DFT results

At the HSE06 level, Zn2SnSiN4 (Pc) shows a calculated band gap of 2.92 eV.
At the HSE06 level, Mg3In6SnTe6I8 (P3m1) shows a calculated band gap of 1.51 eV.